| crystal | case | method | remark | result |
|---|---|---|---|---|
| β-Si3N4(0001) with NH2 and NH coverages of 6.0 and 6.0 nm⁻² | band of the Si-N stretch of NH2 bonded to Si (2 modes per cell) at the reacting site after the step N-H* + Mo(NtBu)2(NMe2)2 → N-Mo(NtBu)2(NMe2)* + HNMe2, 1.5 nm² cell | rev-vdW-DF2 | the product may have lower forms | mean length of the stretching bonds 1.735 Å |
| (2×1) phase of H-covered Si(001) | band of the Si-B stretch of BH2 bonded to two Si (the lower in wavenumber of 2 such; one mode per cell) at the reacting site after the step BH3(g) + H* → BH2* + H2(g) (at a surface Si atom), 2.4 nm² cell | rev-vdW-DF2 | other bonds also changed, which the equation doesn't show; the product may have lower forms | mean length of the stretching bonds 2.095 Å |
| α-cristobalite SiO2(101) with a single-silanol density of 4.9 nm⁻² | band of the symmetric C-H stretch of CH3 bonded to C (2 modes per cell) at the reacting site after the step O-H* + Hf(MeCp)2Me(OMe) → O-Hf(MeCp)2Me* + MeOH, 1.6 nm² cell | PBEsol | the product may have lower forms | mean length of the stretching bonds 1.104 Å |
| OH-terminated amorphous InGaZnO4 (6.9 OH nm⁻²) | band of the symmetric Si-Cl stretch of Cl bonded to Si (mixed with the Si-Si stretch of Si bonded to three Cl and Si; the highest in wavenumber of 3 such; one mode per cell) at the reacting site after the step O-H* + Si2Cl6 → O-Si(SiCl3)Cl2* + HCl (SiCl3 = trichlorosilyl), 1.2 nm² cell | PBEsol | one small patch, and a learned potential made the glass; the product may have lower forms | mean length of the stretching bonds 2.058 Å |
| hydroxylated monoclinic ZrO2(-111), with 4.5 bridging OH per nm² | band of the Hf-O stretch of O bonded to Hf and three Zr (mixed with the Zr-O stretch of O bonded to Hf and three Zr; Zr-O stretch of O bonded to Hf and Zr; one mode per cell) at the reacting site before the step O-H* + O-HfCl3* → (O)2HfCl2* + HCl (earlier: HfCl4 binds at O-H and loses Cl as HCl), 1.3 nm² cell | r2SCAN+rVV10 | - | mean length of the stretching bonds 2.097 Å; Cartesian force constant between the bond's two atoms (along the bond) 6.2 eV/Å² |
| clean Al(111) | band of the C-H stretch of CH bonded to two C (4 modes per cell) at the reacting site after the step RuCp2 → Ru(C5H5)* + C5H5*, 1.1 nm² cell | PBEsol | the product may have lower forms | mean length of the stretching bonds 1.094 Å |
| clean Ir(111) | band of the antisymmetric Ir-O stretch of O bonded to three Ir (2 modes per cell) at the reacting site after the step MoO2Cl2 → MoOCl2* + O*, 1.0 nm² cell | r2SCAN+rVV10 | the product may have lower forms | mean length of the stretching bonds 2.047 Å; Cartesian force constant between the bond's two atoms (along the bond) 7.9 eV/Å² |
| hydroxylated m-HfO2(-111) with 2.3 terminal and 2.3 bridging OH groups per nm² | band of the Si-O stretch of O bonded to Hf and Si (one mode per cell) at the reacting site after the step O-H* + SiCl4 → O-SiCl3* + HCl, 1.3 nm² cell | PBEsol | the product may have lower forms | mean length of the stretching bonds 1.643 Å |
| clean Ru(0001) | band of the C-H stretch of CH3 bonded to N (the higher in wavenumber of 2 such; 2 modes per cell) at the reacting site before the step SiMe3* → SiMe2* + Me* (earlier: SiMe3(NMe2) dissociates at its bond to NMe2), 1.0 nm² cell | PBEsol | - | mean length of the stretching bonds 1.110 Å |
| Ge(100)-(2×1) surface made up of H–Ge–Ge–SH dimers with all SH groups on one side of the row | band of the Ge-H stretch of GeH bonded to three Ge (4 modes per cell) at the reacting site before the step S-H* + HfCl4 → S-HfCl3* + HCl, 1.3 nm² cell | r2SCAN+rVV10 | - | mean length of the stretching bonds 1.539 Å; Cartesian force constant between the bond's two atoms (along the bond) 15.3 eV/Å² |
| bare (10-10) surface of GaN | band of the Ga-Cl stretch of Cl bonded to Ga (one mode per cell) at the reacting site after the step MoO2Cl2 → MoO2Cl* + Cl*, 1.0 nm² cell | PBEsol | the product may have lower forms | mean length of the stretching bonds 2.153 Å |
| clean Mo(110) | band of the symmetric N-C stretch of CH3 bonded to N (one mode per cell) at the reacting site before the step NMe2* → MeN=CH2* + H* (earlier: NMe2 is adsorbed alone), 1.1 nm² cell | r2SCAN+rVV10 | - | mean length of the stretching bonds 1.470 Å; Cartesian force constant between the bond's two atoms (along the bond) 17.6 eV/Å² |